Simulation summary

| Crystal | Symmetry | Case | measured | Method | Result |
|---|---|---|---|---|---|
| LiCu$_2$F$_5$ | Cmcm, No. 63 | - | - | r2SCAN meta-GGA | calculated density 3.98 g/cc; energy above the lowest-energy combination of other phases 49 meV atom⁻¹; energy of cohesion 3.84 eV atom⁻¹ |
| SrB4O7 | Pmn21 | - | formation enthalpy = -3332.6 kJ/mol (orthorhombic, 298 K) | r2SCAN meta-GGA | E$_{form}$ -2.82 eV atom⁻¹ |
| CdSnS | P2$_1$/m, No. 11 | - | - | r²SCAN+rVV10, harmonic | r2SCAN frequency of the lowest optical mode at Γ (negative values denote imaginary frequencies) 41 cm-1; ω$_{max}$(Γ) (r2SCAN, no LO-TO splitting) 247 cm-1; minimum r2SCAN phonon frequency at cell-doubling zone-boundary points (negative if imaginary) 12 cm-1; wavenumber of the largest imaginary mode at the r²SCAN level (written as negative, 0 if absent) 0 cm-1; upper limit of the r2SCAN phonon spectrum 247 cm-1; r²SCAN mean phonon frequency 113 cm-1 |
| TlBaAg2Te4 | I4mm | (118) surface | - | r2SCAN meta-GGA | specific surface energy 0.31 J/m2 |
| Y3Si6N11 | P4bm | - | - | G0W0 with spin-orbit coupling | calculated E$_g$ 4.80 eV |
| Nb$_2$BeSi | P2$_1$/m, No. 11 | - | - | r2SCAN meta-GGA | average formation energy E$_f$ for a vacancy set 2.87 eV |
| SrCuScS3 | Cmcm | - | - | an optimally tuned hybrid (PBE-based) | tuned fraction of short-range exact exchange 30.0 %; spread Ω of the Wannier function used in the optimal tuning 2.26 Å² |
| Zr7Pd3 | P4/mmm | - | - | r2SCAN meta-GGA | bulk elastic modulus 123 GPa |
| GaZr$_4$N$_3$ | P6$_3$/mmc, No. 194 | $\mathrm{V_{N}}$[0] defect | - | r2SCAN meta-GGA | change in total cell magnetization due to one vacancy 0.00 μ_B |
| Cd$_8$Al$_8$Sb$_8$Te$_7$Se | P1, No. 1 | - | - | HSEsol | volume per atom 30.6 A^3/atom |
| Mg$_2$CdSe$_3$ | Cmc2$_1$, No. 36 | - | - | DD-RSH-CAM with spin-orbit coupling | calculated E$_g$ 3.58 eV |
| Cu$_4$Ga | I4/m, No. 87 | - | - | r2SCAN meta-GGA | volume per atom 12.0 A^3/atom |